Computed values

## La2NBi (space group P4/nmm, tetragonal), (100)-oriented surface, 4.8 Å film
BEEF-vdW results
remark: doubtful: it includes the strain energy of another functional's geometry
γ_surf: 0.69 J m-2

## Pd2CaGeSi (space group I4mm, tetragonal), (100)-oriented surface, 8.4 Å film
r2SCAN results
γ_surf: 1.18 J m-2

## LaIr2Ge2 (space group P4/nmm), (100) surface, 8.5 Å film
MACE-MPA-0 (machine-learned potential) results
γ_surf: 1.22 J m-2

## Ga5Co4Mn (space group P4/mmm, tetragonal), (110)-oriented surface, 7.9 Å film
r2SCAN results
γ_surf: 1.44 J m-2

## Sn2ZnY (space group P4/nmm, tetragonal), (100)-oriented surface, 4.3 Å film
optB88-vdW results
remark: doubtful: it includes the strain energy of another functional's geometry
γ_surf: 1.05 J m-2

## Bi2In6Ni (space group P-62m, hexagonal), (10-10)-oriented surface, 20.6 Å film
r2SCAN results
remark: doubtful: the cells may differ in a second way, such as a distortion that only some of them made, so their differences needn't come from the stated change
γ_surf: 0.31 J m-2

## Pt2TaMg (space group P4/mmm, tetragonal), (110)-oriented surface, 12.1 Å film
LDA results
remark: doubtful: it includes the strain energy of another functional's geometry
γ_surf: 2.29 J m-2

## Sb5Se5S2 (space group C2/m, monoclinic), (100)-oriented surface, 19.7 Å film
PBEsol results
γ_surf: 0.34 J m-2

## KClF6 (space group R-3), (11-20) surface, 3.7 Å film
PET-MAD-S 1.6+D3(BJ) (machine-learned potential) results
γ_surf: 0.18 J m-2

## NiTaSi (space group R-3m, rhombohedral), (10-11)-oriented surface, 9.9 Å film
HSEsol results
remark: doubtful: it includes the strain energy of another functional's geometry
γ_surf: 2.60 J m-2

## Al2InAs3 (space group Cc, monoclinic), (010)-oriented surface, 6.2 Å film
r2SCAN results
γ_surf: 0.78 J m-2

## SrPdNiGa5 (space group Imm2), (010) surface, 10.7 Å film
HSE12s results
remark: doubtful: it includes the strain energy of another functional's geometry
γ_surf: 1.13 J m-2

## Ni4Pd3Co (space group I4/mmm, tetragonal), (100)-oriented surface, 5.5 Å film
PBEsol results
γ_surf: 2.23 J m-2

## RhGdSi (space group Pnma, orthorhombic), (110)-oriented surface, 3.7 Å film
r2SCAN results
remark: doubtful: it includes the strain energy of another functional's geometry
γ_surf: 1.65 J m-2

## NiPt3RhW (space group Cmcm, orthorhombic), (010)-oriented surface, 14.0 Å film
PET-OMat-S (machine-learned potential) results
γ_surf: 1.39 J m-2

## CaLiSb (space group Pnma, orthorhombic), (001)-oriented surface, 12.3 Å film
WC results
γ_surf: 0.87 J m-2

## Pd5Pt2 (space group C2/m, monoclinic), (001)-oriented surface, 18.2 Å film
HSE06 results
remark: doubtful: it includes the strain energy of another functional's geometry
γ_surf: 1.59 J m-2

## InLa2 (space group Pnma, orthorhombic), (001)-oriented surface, 14.6 Å film
HSE06 results
remark: doubtful: it includes the strain energy of another functional's geometry
γ_surf: 0.94 J m-2

## MnRh2Al (space group Fm-3m), (110) surface, 6.3 Å film
r2SCAN results
γ_surf: 2.12 J m-2

## InTaO3 (space group C2/m), (100) surface, 9.5 Å film
LDA results
remark: doubtful: it includes the strain energy of another functional's geometry
γ_surf: 0.90 J m-2

## NbTaN2 (space group P-62m, hexagonal), (10-10)-oriented surface, 5.9 Å film
r2SCAN+SOC results
remark: doubtful: it includes the strain energy of another functional's geometry
γ_surf: 3.24 J m-2

## Au2Zr (space group I4/mmm, tetragonal), (110)-oriented surface, 12.5 Å film
LDA results
remark: doubtful: it includes the strain energy of another functional's geometry
γ_surf: 1.69 J m-2

## AlCu3Ag4 (space group R3m, rhombohedral), (11-20)-oriented surface, 5.6 Å film
PBEsol results
γ_surf: 1.25 J m-2

## BiRhCa (space group Pnma, orthorhombic), (010)-oriented surface, 9.3 Å film
r2SCAN+SOC results
remark: doubtful: it includes the strain energy of another functional's geometry
γ_surf: 0.77 J m-2

## MoTa2 (space group C2/m, monoclinic), (100)-oriented surface, 12.0 Å film
r2SCAN results
γ_surf: 3.20 J m-2

## AlSb (space group P42/mnm), (100) surface, 11.2 Å film
MACE-MPA-0 (machine-learned potential) results
γ_surf: 0.26 J m-2

## OsRuP4 (space group P2/m), (110) surface, 5.0 Å film
HSEsol+SOC results
remark: doubtful: it includes the strain energy of another functional's geometry
γ_surf: 1.29 J m-2

## GaRuZrSc (space group P4mm, tetragonal), (110)-oriented surface, 6.9 Å film
r2SCAN results
γ_surf: 1.77 J m-2

## Ag4LaMg5 (space group P4/mmm, tetragonal), (110)-oriented surface, 9.3 Å film
HSE06 results
remark: doubtful: it includes the strain energy of another functional's geometry
γ_surf: 0.82 J m-2

## GaAgMg2S4 (space group I-42m, tetragonal), (100)-oriented surface, 11.4 Å film
SevenNet-0 (machine-learned potential) results
γ_surf: 0.81 J m-2

## Ru5VTa2 (space group Pbam, orthorhombic), (100)-oriented surface, 10.7 Å film
PET-OMat-S (machine-learned potential) results
γ_surf: 2.82 J m-2

## BaZn2Sb2 (space group P-3m1), (11-20) surface, 6.8 Å film
HSE06 results
remark: doubtful: it includes the strain energy of another functional's geometry
γ_surf: 0.41 J m-2